According to r2SCAN meta-GGA, Gd₂O (R3̄m, no. 166) has a net moment of 0.00 μB/atom.